Calculated properties

compound & symmetry & functional & remark & enthalpy of formation [eV atom⁻¹] \\
\hline
HfZrCTe & P-6m2 & DFT-LDA & - & -1.0 \\
CdZn$_{2}$S$_{2}$Se & C222, orthorhombic & DFT (PBEsol) & - & -0.6 \\
Cs2AuBr & Fm-3m & DFT (PBEsol) & - & -1.0 \\
La$_{2}$Pd$_{2}$Ge & Immm, orthorhombic & HSE06 hybrid DFT & doubtful: it includes the strain energy of another functional's geometry & -1.0 \\
NaInS2 & P3m1 & r2SCAN meta-GGA & - & -1.0 \\
MgSnPSb & I212121 & TPSS & doubtful: it includes the strain energy of another functional's geometry & -0.2 \\
ordered Mg$_{0.75}$Zn$_{0.25}$O & C2/m, monoclinic & DFT-LDA & - & -2.5 \\
CuPbSeTe & Amm2, orthorhombic & TM & doubtful: it includes the strain energy of another functional's geometry & -0.1 \\
Hf$_{2}$SnS$_{2}$Se$_{4}$ & P3m1, trigonal & r2SCAN+D3(BJ) & - & -1.3 \\
Rb2TiBr4Cl2 & I4/mmm & DFT-LDA & doubtful: it includes the strain energy of another functional's geometry & -1.8 \\
Cu10SnGe & C2/m & HSE06 hybrid DFT & - & 0.0 \\
Tl$_{2}$PdF$_{3}$Br & Amm2, orthorhombic & HSE06 hybrid DFT & - & -1.5 \\
Ca$_{4}$Ru & Pm-3m, cubic & HSE06 hybrid DFT & - & 0.2 \\
Pt9CdIn2 & P-3m1 & PET-OMAD-S (machine-learned potential) & - & -0.3 \\
Cs2HSeI & P21/m & r2SCAN+D3(BJ) & doubtful: it includes the strain energy of another functional's geometry & -1.3 \\
Pb$_{2}$HgS$_{2}$Se & P-3m1, trigonal & r2SCAN meta-GGA & - & -0.5 \\
Na$_{3}$TaSeS$_{3}$ & Cm, monoclinic & DFT (PBEsol) & - & -1.0 \\
ZrTiGe & I4/mmm, tetragonal & vdW-DF2 & - & -0.5 \\
Rb$_{2}$InH$_{5}$ & I4mm, tetragonal & DFT (PBEsol) & - & -0.1 \\
BeZn$_{3}$Se$_{3}$Te & R3m, rhombohedral & r2SCAN+SOC & doubtful: it includes the strain energy of another functional's geometry & -0.7 \\
Sr2As2O2Te3 & C2/m & r2SCAN+D4 & doubtful: it includes the strain energy of another functional's geometry & -1.4 \\
V4MoC4 & I4/m & RPA@r2SCAN & - & -0.5 \\
InBiS$_{3}$ & Cmc2$_{1}$, orthorhombic & r2SCAN+D3(BJ) & - & -0.6 \\
CsRb3H4Po4 & Imm2 & GAM & - & -0.4 \\
YLuGa$_{2}$Te$_{6}$ & Cm, monoclinic & r2SCAN+D3(BJ) & - & -1.0 \\
Cu$_{2}$CdIn$_{2}$Se$_{5}$ & Cm, monoclinic & r2SCAN+SOC & - & -0.6 \\
HfTaNbSi$_{6}$ & P2, monoclinic & BEEF-vdW & - & -0.5 \\
PbSnSeTe & R-3m, rhombohedral & rev-vdW-DF2 & - & -0.4 \\
ZnPdP & F-43m & HSE06 hybrid DFT & - & -0.3 \\
ordered Mg$_{0.25}$Hg$_{0.75}$Se & Pm-3m, cubic & r2SCAN meta-GGA & - & -0.4 \\
BiSb$_{3}$Te$_{6}$ & Pm, monoclinic & DFT-LDA & - & -0.1 \\
CuGeAsTe & R3m, rhombohedral & SevenNet-0 (machine-learned potential) & - & -0.1 \\